First-principles data

Formula & Space group & Functional & Remark & Energy of mixing ΔE_mix (reference states: Zn2As2O7 and Cd2As2O7, both in space group P-1) [meV per atom] \\
\hline
ZnCdAs2O7 & P1 & LAK & doubtful: it includes the strain energy of another functional's geometry & -2.360 \\